First-principles data

| compound | method | remark | result | measured |
|---|---|---|---|---|
| tetragonal LaCuOSe(102) covered by rock-salt HoS(100) | r2SCAN+rVV10 | - | d_min (film–substrate) 2.22 Å; interfacial dipole -0.0316 eV | - |
| GaAs/InₓGa₁₋ₓP (x = 0.625) heterojunction, pseudomorphic on GaAs(001) | HSE06 with spin–orbit coupling | - | Ec(In₀.₆₂₅Ga₀.₃₇₅P) - Ec(GaAs) 0.0405 eV; Ev(GaAs) - Ev(In₀.₆₂₅Ga₀.₃₇₅P) 0.400 eV; theoretical Eg(GaAs) 1.30 eV; theoretical Eg(In₀.₆₂₅Ga₀.₃₇₅P) 1.75 eV | - |
| zincite (ZnO) | DFT-r2SCAN | - | heat of formation -1.6 eV per atom | formation enthalpy -348 kJ/mol (zincite, 298 K) |
| monoclinic BiVO₄(110) covered by trigonal La₂O₂S(011̄1), fit 2 | r2SCAN+rVV10 | - | work of interfacial separation 0.632 J m⁻²; d_min (film–substrate) 2.11 Å; interfacial dipole -0.175 eV | - |
| In₀.₉₃₇₅Ga₀.₀₆₂₅As₀.₉₃₇₅Sb₀.₀₆₂₅/In₀.₆₂₅Ga₀.₃₇₅As₀.₇₅Sb₀.₂₅ heterojunction, pseudomorphic on InAs(001) | HSE06 with spin–orbit coupling | - | Ec(In₀.₆₂₅Ga₀.₃₇₅As₀.₇₅Sb₀.₂₅) - Ec(In₀.₉₃₇₅Ga₀.₀₆₂₅As₀.₉₃₇₅Sb₀.₀₆₂₅) 0.140 eV; Ev(In₀.₉₃₇₅Ga₀.₀₆₂₅As₀.₉₃₇₅Sb₀.₀₆₂₅) - Ev(In₀.₆₂₅Ga₀.₃₇₅As₀.₇₅Sb₀.₂₅) -0.207 eV; theoretical Eg(In₀.₉₃₇₅Ga₀.₀₆₂₅As₀.₉₃₇₅Sb₀.₀₆₂₅) 0.202 eV; theoretical Eg(In₀.₆₂₅Ga₀.₃₇₅As₀.₇₅Sb₀.₂₅) 0.134 eV | - |
| Al₀.₅Sr₀.₅O₀.₉₁N₀.₂₃ on top of GaN | DFT-r2SCAN | a learned potential made the glass | insulator density 3.69 g/cm3; optical dielectric constant of the insulator 3.20 | - |
| HfO₂(011) (Pbca) on top of monoclinic Mg₃P₂O₈(011) | r2SCAN+rVV10 with HSE06 band edges | - | Ev(HfO₂) - Ev(Mg₃P₂O₈) 0.542 eV; Ec(HfO₂) - Ec(Mg₃P₂O₈) -0.693 eV | - |
| Mo/CdZnTe₂(001) contact | r2SCAN with HSE06 band edges | this method failed a lab check: a barrier's change between two contacts on one III–V crystal; this method failed a lab check: a barrier's change between two nitrides or other such compounds on Si or Ge | Schottky barrier height for electrons 0.914 eV; Schottky barrier height for holes 0.563 eV | - |
| Fm-3m Pt(111) on P-3m1 SnSe2(0001) | r2SCAN+rVV10 | - | d_min (film–substrate) 2.37 Å; interfacial dipole 0.482 eV | - |
| Heusler ScAu₂Al | DFT-r2SCAN | - | rigidity modulus 22 GPa; elastic modulus (E) 64 GPa | - |
| cubic K₂O(110) covered by tetragonal SnO(001), fit 2 | r2SCAN+rVV10 | - | work of interfacial separation 0.274 J m⁻²; d_min (film–substrate) 3.52 Å; interfacial dipole 1.36 eV | - |
| kesterite Cu₂ZnSnS₄(001) covered by tetragonal TmOI(001), fit 2 | r2SCAN+rVV10 | - | work of interfacial separation 0.349 J m⁻²; d_min (film–substrate) 3.23 Å; interfacial dipole -0.802 eV | - |
| ZrGe₂/Si(110) contact | r2SCAN with HSE06 band edges | - | Schottky barrier height for electrons 0.408 eV; Schottky barrier height for holes 0.711 eV | - |
| orthorhombic La₂TiO₅(001) on top of cubic Si(110) | r2SCAN+rVV10 with HSE06 band edges | - | Ev(La₂TiO₅) - Ev(Si) -3.36 eV; Ec(La₂TiO₅) - Ec(Si) 0.619 eV | - |
| vacancy-ordered double perovskite Cs₂ZrCl₆(111) covered by rhombohedral RbYS₂(0001) | r2SCAN+rVV10 | - | work of interfacial separation 0.387 J m⁻²; d_min (film–substrate) 3.27 Å; interfacial dipole -1.66 eV | - |
| cubic NaCl(110) covered by cubic Rb₃AuO(110), fit 2 | r2SCAN+rVV10 | - | work of interfacial separation 0.458 J m⁻²; d_min (film–substrate) 2.16 Å; interfacial dipole -1.44 eV | - |
| α-Ti₃AlC₂(0001) covered by tetragonal Sn(110) | r2SCAN+rVV10 | - | work of interfacial separation 3.16 J m⁻²; d_min (film–substrate) 2.78 Å; Φ(Sn) − Φ(Ti₃AlC₂) -0.269 eV | - |
| monoclinic Bi₂O₃(111̄) covered by trigonal SnS₂(0001) | r2SCAN+rVV10 | - | work of interfacial separation 0.301 J m⁻²; d_min (film–substrate) 3.24 Å; interfacial dipole 0.355 eV | - |
| tetragonal PdS(001) covered by cubic SrTiO₃(100), fit 3 | r2SCAN+rVV10 | - | work of interfacial separation 1.00 J m⁻²; d_min (film–substrate) 2.07 Å; interfacial dipole -1.41 eV | - |
| half-Heusler YPtSb(110) covered by hexagonal TiSe(101̄0) | r2SCAN+rVV10 | - | d_min (film–substrate) 2.63 Å; interfacial dipole 0.424 eV | - |
| Im-3m Fe(110) on P-4m2 AlGaAs2(112) [zincblende (110)], fit 2 | r2SCAN+rVV10 | this method failed a lab check: work of separation | work of interfacial separation 2.63 J m⁻² | - |
| Mg₀.₃₁₂₅Cd₀.₀₆₂₅Zn₀.₆₂₅O/Mg₀.₃₇₅Cd₀.₀₆₂₅Zn₀.₅₆₂₅O heterojunction, pseudomorphic on Mg₀.₁₈₇₅Cd₀.₀₆₂₅Zn₀.₇₅O(101̄0) | HSE06 with spin–orbit coupling | - | Ec(Mg₀.₃₇₅Cd₀.₀₆₂₅Zn₀.₅₆₂₅O) - Ec(Mg₀.₃₁₂₅Cd₀.₀₆₂₅Zn₀.₆₂₅O) 0.0283 eV; theoretical Eg(Mg₀.₃₁₂₅Cd₀.₀₆₂₅Zn₀.₆₂₅O) 2.88 eV; theoretical Eg(Mg₀.₃₇₅Cd₀.₀₆₂₅Zn₀.₅₆₂₅O) 3.08 eV | - |
| Fm-3m InTe(111) on R-3m Sb(0001) | r2SCAN+rVV10 | - | work of interfacial separation 0.774 J m⁻²; d_min (film–substrate) 3.18 Å; Φ(InTe) − Φ(Sb) -0.185 eV | - |
| In(101) on CdF2(110) (fluorite structure) | r2SCAN+rVV10 with HSE06 band edges | - | Schottky barrier height for electrons 0.234 eV | - |